Calculated properties

indium aluminum antimonide (In2AlSb3) in #156, Mg_In defect (site 4 of 4), sublattice concentration 1/12 by PBEsol -> substitution energy -0.06 eV
W2Mo2Se3Te5 in P3m1 by rev-vdW-DF2 -> lattice constant a 3.448 Å, lattice constant c 27.36 Å
titanium tin sulfide (TiSn3S8) in #166, V_Sn⁰ defect, simulation box of 24 atoms by GLLB-SC -> computed widest gap near the Fermi level 1.717 eV, computed gap between filled and empty levels 1.717 eV
(110) intermetallic PdNi3 surface in #47, 6.2 Å slab by PBEsol -> work function 5.19 eV
1T-hafnium diselenide, two-dimensional structure, 1L by rev-vdW-DF2 (remark: doubtful: it includes the strain energy of another functional's geometry) -> formation energy -1.33 eV per atom
(110) O2SZn3 surface in #36, 10.4 Å slab by PBE -> computed band gap 1.68 eV
(0001) phenacite-type germanium nitride surface, 7.7 Å slab by HSE06@PBE -> ionization energy 6.80 eV
(001) intermetallic Ni2CuSn surface in #63, 4.3 Å slab by PBE -> mean distance to the nearest neighbour 2.532 Å, distance between the film's outermost nuclei 2.666 Å, shortest distance between two atoms 2.477 Å